Simulation summary

[DFT-r2SCAN] Ag3SnSe3 (No. 148), Sn_Ag^0 defect, 28-site supercell: mean outward shift of the defect site's first shell of neighbours = 0.035 Å, largest shift of a host atom = 0.459 Å
[DFT-r2SCAN] MgFe2 (Fd-3m), neutral Fe-on-Mg antisite, 24-atom cell: mean outward shift of the defect site's first shell of neighbours = -0.044 Å, largest shift of a host atom = 0.059 Å
[DFT-r2SCAN] FrTl2Cl3 (No. 139), Vac_Cl^0 defect (next to 1 Fr and 5 Tl), 30-site supercell: mean outward shift of the defect site's first shell of neighbours = -0.114 Å, largest shift of a host atom = 0.795 Å
[DFT-r2SCAN] Ga5AlN4P2 (No. 146), Vac_P^0 defect (next to 1 Al and 3 Ga), 24-site supercell: mean outward shift of the defect site's first shell of neighbours = -0.173 Å, largest shift of a host atom = 0.323 Å
[DFT-r2SCAN] Ca5Ir2Bi (No. 69), Ir_Ca^0 defect (14-fold site), 32-site supercell: mean outward shift of the defect site's first shell of neighbours = -0.145 Å, largest shift of a host atom = 0.503 Å
[DFT-r2SCAN] Ru2CoAl3 (P4/mmm), neutral Ru vacancy, 24-atom cell: mean outward shift of the defect site's first shell of neighbours = -0.008 Å, largest shift of a host atom = 0.025 Å
[DFT-r2SCAN] Ba2CoGe2O7 (No. 113), Co_Ge^0 defect, 24-site supercell: mean outward shift of the defect site's first shell of neighbours = 0.082 Å, largest shift of a host atom = 0.119 Å
[DFT-r2SCAN] TiV2WSi8 (No. 3), Va_Si^0 defect (site 1 of 8), 36-site supercell: mean outward shift of the defect site's first shell of neighbours = -0.046 Å, largest shift of a host atom = 0.244 Å